Y3AlAs4 (space group R3m) was studied in PBEsol, where its hole eff. mass (directional harmonic avg.) equals 1.369 mₑ.
Within BEEF-vdW, SrCa3S4 (space group P4/mmm) is found to have a hole eff. mass (directional harmonic avg.) of 0.551 mₑ, a Voigt–Reuss–Hill shear modulus of 36.48 GPa, a Young's modulus E in the Hill approximation of 88.72 GPa, an elastic stiffness coefficient c11 of 98.22 GPa and an elastic stiffness coefficient c12 of 36.13 GPa.
Pb3ZnSe4 (space group I-42m) was studied in WC, where its hole eff. mass (directional harmonic avg.) equals 0.514 mₑ.
Within rVV10, La3H2FCl6 (space group Cm) (remark: doubtful) is found to have a hole eff. mass (directional harmonic avg.) of 6.912 mₑ.
MgCdZn2Se4 (space group R3m) was studied in r2SCAN, where its hole eff. mass (directional harmonic avg.) equals 0.407 mₑ.
CsAlTe2 (space group C2) was studied in SOGGA, where its hole eff. mass (directional harmonic avg.) equals 0.929 mₑ.
In3GaAlAs5 (space group Cm) was studied in r²SCAN-L, where its hole eff. mass (directional harmonic avg.) equals 0.078 mₑ.
CsRbH2S2 (space group Pm) was studied in EV93 (remark: doubtful), where its hole eff. mass (directional harmonic avg.) equals 1.431 mₑ.
AgInCl4 (space group I-4) was studied in LDA (remark: doubtful), where its hole eff. mass (directional harmonic avg.) equals 1.248 mₑ.
Within MS0, CsRbCa2Bi2 (space group P4mm) (remark: doubtful) is found to have a hole eff. mass (directional harmonic avg.) of 2.110 mₑ.
Within PBEsol+D3, AuSnAs (space group R3m) is found to have a hole eff. mass (directional harmonic avg.) of 0.225 mₑ.
Within r2SCAN, Al4GaP4As (space group Imm2) is found to have a hole eff. mass (directional harmonic avg.) of 0.320 mₑ.
Within HSE06, Cs2RbKI4 (space group Cmmm) (remark: doubtful) is found to have a hole eff. mass (directional harmonic avg.) of 1.204 mₑ.
MgGeP2O8 (space group C2/m) was studied in LDA (remark: doubtful), where its hole eff. mass (directional harmonic avg.) equals 1.802 mₑ.
PbSb2O6-type CaSb2O6 (-3% isotropic strain within the (0001) plane) was studied in PBEsol (remark: doubtful), where its hole eff. mass (directional harmonic avg.) equals 2.548 mₑ.
Na2HOBr (space group P2_1/m) was studied in r²SCAN+D3(BJ) (remark: doubtful), where its hole eff. mass (directional harmonic avg.) equals 0.981 mₑ.
Li2SiSe3 (space group Cc) was studied in r²SCAN+D3(BJ)-ATM (remark: doubtful), where its hole eff. mass (directional harmonic avg.) equals 0.754 mₑ.
KTlO2 (space group P-3m1) was studied in MGGAC, where its hole eff. mass (directional harmonic avg.) equals 1.243 mₑ.
Within r2SCAN, AlNbO4 (space group P2/c) (remark: doubtful) is found to have a hole eff. mass (directional harmonic avg.) of 2.025 mₑ.
Within r2SCAN, MgSn5Te6 (space group C2/m) is found to have a hole eff. mass (directional harmonic avg.) of 0.101 mₑ.
AgAuCdSiS4 (space group I-4) was studied in MVS, where its hole eff. mass (directional harmonic avg.) equals 0.995 mₑ.
Within TASK, Pb3Ga2O6 (space group I4/mmm) is found to have a hole eff. mass (directional harmonic avg.) of 0.815 mₑ.
K2TiH6 (space group P-62m) was studied in PBEsol, where its hole eff. mass (directional harmonic avg.) equals 2.861 mₑ, its Voigt–Reuss–Hill shear modulus equals 26.65 GPa, its Young's modulus E in the Hill approximation equals 65.70 GPa, its elastic stiffness coefficient c11 equals 77.27 GPa and its elastic stiffness coefficient c12 equals 27.27 GPa.
Within PBEsol+D3(BJ), BaRaCaWO6 (space group F-43m) (remark: doubtful) is found to have a hole eff. mass (directional harmonic avg.) of 2.122 mₑ.
Within PBEsol, BaSr2Pb3SeS5 (space group Cm) is found to have a hole eff. mass (directional harmonic avg.) of 0.352 mₑ, a Voigt–Reuss–Hill shear modulus of 28.85 GPa, a Young's modulus E in the Hill approximation of 73.31 GPa, a maximum phonon frequency at Γ (simulation cell) of 229.6 cm⁻¹, an excess enthalpy over a mechanical mixture of C2/m BaSr2Pb3S6 and C2/m BaSr2Pb3Se6 of 4.255 meV atom⁻¹ and a VRH Poisson's ratio of 0.270.
Li2ZrCl6 (space group R-3) was studied in LDA, where its hole eff. mass (directional harmonic avg.) equals 1.078 mₑ.
MgHgO2 (space group R-3m) was studied in WC, where its hole eff. mass (directional harmonic avg.) equals 1.304 mₑ.
Zr4N4At3Br (space group Fmm2) was studied in rVV10 (remark: doubtful), where its hole eff. mass (directional harmonic avg.) equals 0.480 mₑ.
Within LDA, Ba3MgO4 (space group R-3c) (remark: doubtful) is found to have a hole eff. mass (directional harmonic avg.) of 1.079 mₑ.
CsBeBr2Cl (space group Cmc2_1) was studied in PBEsol (remark: doubtful), where its hole eff. mass (directional harmonic avg.) equals 1.499 mₑ.
K3AuC4N4 (space group R3c) was studied in AM05 (remark: doubtful), where its hole eff. mass (directional harmonic avg.) equals 8.236 mₑ.
PbAg2Se2 (space group I4/mmm) was studied in r2SCAN (remark: doubtful), where its hole eff. mass (directional harmonic avg.) equals 0.155 mₑ.